First-principles data

Formula, System, Theory, Remark, "Barrier to domain-wall propagation by one step, whole wall moving together [mJ/m²]"
180° (110) domain wall of tetragonal KNbO3, "-3% epitaxial strain, polar axis along the film normal", GGA-PBEsol, not checked against measurements; the path didn't fully converge, 246.5
(10-10) 180° domain wall in wurtzite BN, IDB* wall with zigzag geometry, HSE06 on r²SCAN+rVV10 geometries, not checked against measurements; the path didn't fully converge, 1700.5